First-principles data

formula  case  functional  remark  reaction energy of the ligand's uptake [eV]
five-coordinate site of ScF3(100)  reaction Sc(SCH3)2* + F* + CH3SH(g) → Sc(SCH3)3* + HF(g) at a top Sc atom (originally bonded to 5 F), 1.62 nm² cell  RPBE//r²SCAN+rVV10  not checked against measurements; a state may be metastable; includes a rearrangement of the surface  1.54
fluorinated (-111)-oriented slab of monoclinic HfO2 with 18.3 × 10¹⁴ fluorine atoms per cm²  reaction Hf(NMe2)2* + F* + Ga(NMe2)3(g) → Hf(NMe2)3* + GaF(NMe2)2(g) at a top Hf atom (originally bonded to 6 F; already out on the surface, 6.3 Å from its lattice site), in a rebuilt form of the surface, 1.31 nm² cell  rev-vdW-DF2//r²SCAN+rVV10  not checked against measurements; includes a rearrangement of the surface; the last uptake includes an O atom's return to its site; the surface has many rebuilt forms, and lower ones may exist; the surface is metastable, as it has a lower form  0.47
SnF4(001) surface  reaction Sn(Me2amd)* + F* + H(Me2amd)(g) → Sn(Me2amd)2* + HF(g) (Me2amd = N,N'-dimethylacetamidinate) at a top Sn atom (originally bonded to 6 F), 1.65 nm² cell  HSE06-D3(BJ)//r²SCAN+rVV10  not checked against measurements  -0.22
β-ZrF4(100) with one additional formula unit of ZrF4  reaction ZrI* + F* + HI(g) → ZrI2* + HF(g) at the added Zr atom (originally bonded to 6 F), 1.54 nm² cell  rev-vdW-DF2//r²SCAN+rVV10  not checked against measurements  0.40
fluorinated Y2O3(111) surface of the bixbyite phase at a F coverage of 3.1 nm⁻²  reaction YH* + F* + SiH4(g) → YH2* + SiH3F(g) at a top Y atom (originally bonded to 3 O and 3 F), 1.94 nm² cell  r²SCAN+rVV10  not checked against measurements  1.32
α-Al2O3(0001) slab with a fluorinated surface holding 10.2 F per nm²  reaction Al(NMe3)* + NMe3(g) → Al(NMe3)2* at a top Al atom (originally bonded to 3 F and 3 O), in a rebuilt form of the surface, 1.37 nm² cell  rev-vdW-DF2//r²SCAN+rVV10  not checked against measurements; a state may be metastable; the surface has many rebuilt forms, and lower ones may exist  -0.32
clean Sc2O3(111) slab with the bixbyite structure  reaction Sc(Me2amd)* + H(Me2amd)(g) → Sc(Me2amd)2* + H* (on O) (Me2amd = N,N'-dimethylacetamidinate) at a top Sc atom (originally bonded to 5 O), 1.67 nm² cell  r²SCAN+rVV10  not checked against measurements; a state may be metastable  -0.48
HfF4(-111) surface  reaction Hf* + F* + Al(CH3)3(g) → Hf(CH3)* + AlF(CH3)2(g) at a top Hf atom (originally bonded to 6 F), 1.78 nm² cell  RPBE//r²SCAN+rVV10  not checked against measurements  0.33